Computed values

Compound  System  Functional  Remark  Result
decomposition of surface-bound CHCHCHCO to surface-bound CHCHCHC and oxygen adatom on Cu(111)  -  harmonic transition-state theory on RPBE//rev-vdW-DF2  -  log10 of the forward rate constant in s⁻¹ (200 °C) -4.5; log10 of the forward rate constant in s⁻¹ (300 °C) -1.4; log10 of the forward rate constant in s⁻¹ (400 °C) 0.7; log10 of the backward rate constant in s⁻¹ (300 °C, per site at unit coverages) 5.7
the reaction N(CH3)2* + O* → CH3NCH2* + OH* on Mo(110)  -  harmonic transition-state theory on RPBE//rev-vdW-DF2  a lower path, on which other bonds change too, may exist  log10 of the forward rate constant in s⁻¹ (200 °C, per site at unit coverages) -1.6; log10 of the forward rate constant in s⁻¹ (300 °C, per site at unit coverages) 0.8; log10 of the forward rate constant in s⁻¹ (400 °C, per site at unit coverages) 2.6; log10 of the backward rate constant in s⁻¹ (300 °C, per site at unit coverages) 4.5
decomposition of surface-bound CF2O to surface-bound CFO and fluorine adatom on Ru(0001)  -  harmonic transition-state theory on optB88-vdW//rev-vdW-DF2  the same calculation in rev-vdW-DF2 missed its lab check on barriers  log10 of the forward rate constant in s⁻¹ (200 °C) 11.9; log10 of the forward rate constant in s⁻¹ (300 °C) 12.0; log10 of the forward rate constant in s⁻¹ (400 °C) 12.0; log10 of the backward rate constant in s⁻¹ (300 °C, per site at unit coverages) 2.7; log10 of the reaction probability per collision from the gas (300 °C) 0.0
the reaction CH3N(C)CH2CH2NCH2* → CH3N(C)CH2CH2NCH* + H* on Al/Ni-terminated NiAl(110)  -  harmonic transition-state theory on rev-vdW-DF2  this method missed its lab check on barriers  log10 of the forward rate constant in s⁻¹ (200 °C) 8.8; log10 of the forward rate constant in s⁻¹ (300 °C) 9.6; log10 of the forward rate constant in s⁻¹ (400 °C) 10.1; log10 of the backward rate constant in s⁻¹ (300 °C, per site at unit coverages) 7.8
decomposition of surface-bound SiH2Cl2 to surface-bound SiHCl2 and hydrogen adatom on Rh(211)  -  harmonic transition-state theory on r2SCAN+rVV10//rev-vdW-DF2  the same calculation in rev-vdW-DF2 missed its lab check on barriers; it probably has a faster way to split; the saddle is mainly another motion than the bond's breaking; the slab's lower magnetic state isn't used; further bonds break past the saddle  log10 of the forward rate constant in s⁻¹ (200 °C) 12.3; log10 of the forward rate constant in s⁻¹ (300 °C) 12.4; log10 of the forward rate constant in s⁻¹ (400 °C) 12.4; log10 of the backward rate constant in s⁻¹ (300 °C, per site at unit coverages) -5.2; log10 of the reaction probability per collision from the gas (300 °C) 0.0
the reaction OH* → H* + O* on N/Ti-terminated TiN(100)  -  harmonic transition-state theory on RPBE//rev-vdW-DF2  -  log10 of the forward rate constant in s⁻¹ (200 °C) 0.8; log10 of the forward rate constant in s⁻¹ (300 °C) 2.7; log10 of the forward rate constant in s⁻¹ (400 °C) 4.1; log10 of the backward rate constant in s⁻¹ (300 °C, per site at unit coverages) 5.9
CCHCH2CCCHCHC + O → CCHCHCCCH2CC + OH reaction with all species adsorbed on Ir(211)  -  harmonic transition-state theory on rev-vdW-DF2  this method missed its lab check on barriers  log10 of the forward rate constant in s⁻¹ (200 °C, per site at unit coverages) -6.2; log10 of the forward rate constant in s⁻¹ (300 °C, per site at unit coverages) -2.8; log10 of the forward rate constant in s⁻¹ (400 °C, per site at unit coverages) -0.5; log10 of the backward rate constant in s⁻¹ (300 °C, per site at unit coverages) -0.6
reaction Ru(chd)* → Ru* + chd* on Al-terminated RuAl(100)  chd: 1,3-cyclohexadiene  harmonic transition-state theory on r2SCAN+rVV10//rev-vdW-DF2  the same calculation in rev-vdW-DF2 missed its lab check on barriers; only an estimate, as no saddle converged  log10 of the forward rate constant in s⁻¹ (200 °C) -7.7; log10 of the forward rate constant in s⁻¹ (300 °C) -4.2; log10 of the forward rate constant in s⁻¹ (400 °C) -1.7; log10 of the backward rate constant in s⁻¹ (300 °C, per site at unit coverages) 7.5
the reaction Al(C2H5)* → Al* + C2H5* on Al-terminated θ-CuAl2(001)  -  harmonic transition-state theory on r2SCAN+rVV10//rev-vdW-DF2  the same calculation in rev-vdW-DF2 missed its lab check on barriers  log10 of the forward rate constant in s⁻¹ (200 °C) 7.7; log10 of the forward rate constant in s⁻¹ (300 °C) 8.4; log10 of the forward rate constant in s⁻¹ (400 °C) 9.0; log10 of the backward rate constant in s⁻¹ (300 °C, per site at unit coverages) 8.1
the reaction RuCl2* + H* → RuCl* + HCl* on Ru/Si-terminated CsCl-type RuSi(110)  -  harmonic transition-state theory on RPBE//rev-vdW-DF2  -  log10 of the forward rate constant in s⁻¹ (200 °C, per site at unit coverages) -2.3; log10 of the forward rate constant in s⁻¹ (300 °C, per site at unit coverages) 0.5; log10 of the forward rate constant in s⁻¹ (400 °C, per site at unit coverages) 2.4; log10 of the backward rate constant in s⁻¹ (300 °C, per site at unit coverages) 7.5
*Al(CH3CH(CH2)CH3)3I + *TiI3 → *Al(CH3CH(CH2)CH3)2I + *Ti(CH3CH(CH2)CH3)I3 over Al3Ti(110) (Al-terminated)  -  harmonic transition-state theory on rev-vdW-DF2  this method missed its lab check on barriers; only an estimate, as no saddle converged  log10 of the forward rate constant in s⁻¹ (200 °C, per site at unit coverages) -0.7; log10 of the forward rate constant in s⁻¹ (300 °C, per site at unit coverages) 1.4; log10 of the forward rate constant in s⁻¹ (400 °C, per site at unit coverages) 2.8; log10 of the backward rate constant in s⁻¹ (300 °C, per site at unit coverages) 0.4
reaction Mo(N(CH3)2)2* + H* → Mo(N(CH3)2)* + HN(CH3)2* on Si-terminated Mo3Si(110)  -  harmonic transition-state theory on r2SCAN+rVV10//rev-vdW-DF2  the same calculation in rev-vdW-DF2 missed its lab check on barriers; the saddle is only one stage's, and another may be higher; DFT didn't follow the whole path  log10 of the forward rate constant in s⁻¹ (200 °C, per site at unit coverages) 2.8; log10 of the forward rate constant in s⁻¹ (300 °C, per site at unit coverages) 5.0; log10 of the forward rate constant in s⁻¹ (400 °C, per site at unit coverages) 6.5; log10 of the backward rate constant in s⁻¹ (300 °C, per site at unit coverages) 7.0